First-principles data

gas-phase ligand exchange NiCl2 + Si(CH3)3(N(CH3)2) → Ni(N(CH3)2)Cl + SiCl(CH3)3 by r2SCAN-D4//ωB97X-D3(BJ) (remark: not checked against measurements) => activation enthalpy at 298 K relative to the separated reactants on the triplet surface 13.5 kJ/mol
adsorbed NH3 on Rh(211) (cyclopentadienyl precoverage 1.7 nm⁻²), simulation cell of 1.78 nm² in the surface plane by rev-vdW-DF2 (remark: this method missed its lab check on clean surfaces; the search may have missed a lower arrangement of the layer) => ΔE_ads (negative for stable adsorption) -1.00 eV
gaseous MnCp(CO)(CNMe), name: carbonyl(cyclopentadienyl)(methyl isocyanide)manganese by B2GP-PLYP-D3(BJ)//ωB97X-D3(BJ) (remark: not checked against measurements; spin-contaminated) => negative-ion vertical detachment energy 1.47 eV
Mg-Zr co-doped h-BN-like Al0.75Sc0.25N (2.08% Mg, 2.08% Zr of cation sites), constrained to be planar, unstressed, disorder represented by a single Al34Sc12ZrMgN48 quasirandom cell by r2SCAN+rVV10 (remark: not checked against measurements) => energy above the wurtzite phase 104.0 meV per formula unit
gaseous Mo(C2Me2)(CO)5⁻, doublet, in loosely held pieces, anion of: (2-butyne)pentacarbonylmolybdenum by ωB97X-D3(BJ) => shortest Mo–C interatomic distance 1.935 angstrom
zinc-blende CdTe in F-43m, vacancy of Cd next to a vacancy of Cd, in its lowest form at each charge by HSE06 hybrid DFT (remark: not checked against measurements) => defect relaxation volume in charge state -2 at EF = E_VBM -34.8 Å3, relaxation volume ΔV_rel of the -2 charge state, Fermi energy at the conduction band edge -62.3 Å3, min. slope of formation energy vs. (001) biaxial tensile strain across orientational variants of the defect, q = -2, EF = VBM 37 meV/%, maximum dE_f/dε over defect orientations for biaxial tensile strain in the (001) plane, q = -2, EF at the VBM 108 meV/%, strain derivative of the defect formation energy for uniaxial stress along [110] (tensile strain positive), charge state -2, EF at the VBM, minimum over defect orientations 15 meV/%, upper limit over orientations of the formation energy vs. tensile strain slope, uniaxial stress along [110], charge -2, Fermi energy at the valence band edge 73 meV/%
gaseous TaF5(OH2), name: aquapentafluorotantalum by CCSD(T)//ωB97X-D3(BJ) (remark: not checked against measurements) => first vertical ionization energy 14.31 eV, AIE (cation rearranges) 11.95 eV, vertical EA 0.27 eV, electron affinity (adiabatic) 0.66 eV, negative-ion vertical detachment energy 1.88 eV
hydroxylated rutile SnO2(110), with 4.7 terminal OH and 4.7 bridging OH per nm², reaction O-In(NMe2)2* + H2O → O-In(NMe2)(OH)* + HNMe2 (co-reactant's ligand exchange; following O-H* + In(NMe2)3 → O-In(NMe2)2* + HNMe2; the grafted In is bonded to one O and one OH of the surface), 1.29 nm² cell by r2SCAN+rVV10 (remark: sensitive to the slab's thickness; the starting fragment isn't quite the equation's) => d(H–N) at the TS (bond formed) 1.34 angstrom, d(In–O) at the TS (bond formed) 2.25 angstrom, R(O-H) in the transition-state geometry, bond broken 1.19 angstrom, R(In-N) in the transition-state geometry, bond broken 2.18 angstrom, lower bound on ν‡ (imaginary mode, absolute value) 942 1/cm
amorphous In-Zn oxide (In:Zn = 1:5), H atom (neighbours Zn at 1.59 Å (which has 3 O), Zn at 1.89 Å (4 O); nearest O at 2.44 and 2.64 Å) at an O vacancy with one H 3.5 Å away (charge -1; as H on metal; the missing O was bonded to 1 In and 3 Zn; the metals nearest to the vacant site are In at 1.6 Å, Zn at 1.9 Å, Zn at 2.6 Å, Zn at 2.6 Å and Zn at 3.0 Å) by r2SCAN meta-GGA (remark: such values missed their lab check, which had only other elements; a learned potential made the glass; metals trap two of the electrons, and in HSE06 such forms are almost never as stable as charge +1; includes a lasting rearrangement of the glass) => ²H NMR quadrupolar coupling parameter C_Q 0.081 MHz, η (EFG) 0.01
diamond cubic Si in Fd-3m, platinum at a substitutional site complexed with interstitial fluorine, spin-polarized, total moment 1 μB at charge state 0 and 0 μB at charge state -1, not the lowest-energy structure but a metastable one at charge state -1 by DD-r2SCAN + one-dimensional multiphonon theory with HSE06 coupling (remark: from an extrapolated curve; such values missed their lab check badly, and real capture can be far faster) => σn(T = 300 K) for direct multiphonon capture of an electron at a defect of charge 0 1.7e-15 cm²
α-Al2O3 in R-3c, Pt on Al's site, charge 0, spin 1/2, about C1 symmetry, nucleus: Al with 6 O at 1.84 to 1.99 Å, 2.81 Å from the atom with the most spin by r2SCAN on HSE06 geometries (remark: the isotropic part lacks core polarization) => a_iso(²⁷Al) -5.99 MHz, b(²⁷Al) = (A∥ − A_iso)/2 0.59 MHz
Ge(100)-2×1 surface saturated with H–Ge–Ge–OH dimers, all oriented the same way within a row, Zr atom (in Cl3Zr; bonded to 3 Cl, and to 2 O of the surface) of the adsorbed product of the step O-H* + ZrCl4 → O-ZrCl3* + HCl, areal coverage of 0.78 per square nanometer by HSE06 ΔSCF on r2SCAN+rVV10 geometries (remark: not checked against measurements; the product may have lower forms; less sure, as electrons probably drifted into a level that the hole pulls down; less sure for a transition metal in a compound) => ΔEB(Zr 3d5/2) relative to Zr bound to 4 Cl in ZrCl4(g) -2.83 eV
zinc-blende InSb in F-43m, interstitial silver by r2SCAN+rVV10 with HSE06 band edges + a hydrogenic model with r2SCAN's band mass (remark: an unsure finite-size correction; a lower state may be missing; spin-orbit coupling matters here, and is left out; less sure for a partly filled d or f shell; this method missed its lab check) => ε(0/1+) − Ev 0.36 eV, Ec − ε(0/1+) 0.00 eV
a-In-Ga-O (cation ratio In:Ga = 1:2), O atom (bonded to 1 In and 2 Ga; 3.21 Å from the defect) at interstitial H (charge +1; as a hydroxyl; nearest metals Ga at 2.4 Å, Ga at 2.4 Å, Ga at 3.0 Å, Ga at 3.1 Å and In at 3.4 Å) by r2SCAN meta-GGA (remark: not checked against measurements; a learned potential made the glass; without the cell's charged background, about 0.2 eV higher per unit of positive charge; with the core hole its sign may differ) => initial-state chemical shift of the O 1s binding energy from its mean in the defect-free film -0.15 eV, O 1s BE shift (initial state only, same atom, defective minus pristine) 0.07 eV
the transition state in the aqueous oxidation of the Si-B bond of SiH2(OH)-BH3⁻ (a cluster model of boron-doped silicon) by ClO⁻, 3 further explicit waters, etchant at 1 mol/L, one-step oxidation; at this point: Si-O forms, B-O forms, Si-B breaks and O-Cl breaks by ωB97M-V/SMD//B3LYP-D4 (remark: continuum solvation is poor at so high a charge) => Si-B Wiberg bond order (bond to the leaving group) 0.88, q_IAO(central Si) 0.95 e, charge of the departing B atom in the intrinsic atomic orbital basis -0.77 e, Wiberg bond index of the forming Si–O bond 0.42
single-layer MoS2 with an amorphous HfO2 overlayer, Hf atom (bonded to 5 O at 1.95 to 2.24 Å and 1 F at 2.18 Å; bonded to the added F; 2.3 Å into the amorphous HfO2 from the interface) at an O vacancy with added F (charge +1; 1.0 Å into the amorphous HfO2 from the interface) in a stack by HSE06 ΔSCF on HSE06+D3(BJ) geometries (remark: atoms' shifts narrowly missed their lab check; one small model of the interface; the frozen core made Hf's shifts 21% too large in test molecules) => Hf 4f core-level shift (CLS) referenced to the same atom in the defect-free cell 0.74 eV
reaction of the F⁻ anion with SiF3–OSi(OH)3 (model compound for SiO2) that cleaves the Si–O linkage in water, explicit solvation by 6 further H2O, 1 mol dm⁻³ etchant, associative mechanism as an alternative to the lowest route found by ωB97M-V/C-PCM//B3LYP-D4 (remark: this method missed its lab check) => activation free energy at 25 °C (largest rise from the reactants or any earlier minimum) 30.3 kJ/mol
4H-SiC in P63mc, substitutional chlorine on the carbon site complexed with substitutional vanadium on the silicon site, 4H polytype, charge -1, spin 3/2, on the hexagonal site of C and the hexagonal site of Si, about Cs symmetry, nucleus: Si with 4 C at 1.84 to 1.91 Å, 2.78 Å from the atom with the most spin by DD-PBE0 on HSE06 geometries => integrated spin magnetization in the atom's Voronoi volume 0.069 electrons
gas-phase silylation Cu(dmap)2 + SiH2Cl2 → Cu(SiHCl2)(dmap) + Hdmap, Hdmap: 1-dimethylamino-2-propanol, dmap: 1-dimethylamino-2-propoxide by r2SCAN-D4//ωB97X-D3(BJ) (remark: not checked against measurements) => transition-state enthalpy at 298 K relative to the separated reactants, doublet path, step 1 of 2 28.3 kJ/mol
GeSe2 in non-crystalline form, one Xe atom by transition-state theory on r2SCAN+rVV10 (remark: not checked against measurements; a learned potential made the glass; uncertain by an order of magnitude or more; a real film may be far more permeable; in some cells what the saddle joins is unconfirmed, or counted from a lower form of the glass, or the top is approximate, as no saddle converged) => log10 P (P in mol m⁻¹ s⁻¹ Pa⁻¹, dilute gas, 25 °C, median of 5 cells) -35.4, log10 P (P in mol m⁻¹ s⁻¹ Pa⁻¹, dilute gas, 200 °C, median of 5 cells) -27.5, log10 P (P in mol m⁻¹ s⁻¹ Pa⁻¹, dilute gas, 400 °C, median of 5 cells) -23.5
tetragonal Ti2N in P42/mnm, substitutional vanadium on the titanium site by optB86b-vdW on r2SCAN geometries (remark: not checked against measurements) => dissolution energy of V with elemental bulk V and Ti as reference states 0.65 eV
MoF6 adsorption on GaN(0001) covered by OH on 0.75 and H2O on 0.25 of the top Ga atoms, adsorbed without dissociation, 0.95/nm² by rev-vdW-DF2//r2SCAN+rVV10 (remark: not checked against measurements; partly dissociated, with a bond stretched by over 18%; the slab has an unscreened polarization field; the surface is metastable, as it has a lower form; at best metastable, as a reacted form is lower in r2SCAN+rVV10; a bond of the surface opens) => binding energy to the surface (negative if bound) -0.96 eV
structurally amorphous Co65Ta35, melt-quenched, collinear ferromagnetic initialisation by r2SCAN on PBEsol geometries (remark: from only two cells; this functional tends to overestimate metals' moments; a learned potential made the glass) => density of states at the Fermi level 0.82 states/(eV atom)
Ga dangling bond back-bonded to three N atoms near the interface of Si3N4 on the polar faces of GaN, 0.6 Å into the GaN from interface 1, the Ga face, (0001), of GaN against Si3N4, total charge 0, reaction: Ga• + HF → Ga-F + H by HISS (remark: one path at one site in one model; the released atom ends up bonded, not free; an end point may not be fully relaxed; more than one step, with one saddle converged; not checked against measurements) => saddle-point energy relative to the neutral dangling bond and HF at infinite separation 0.83 eV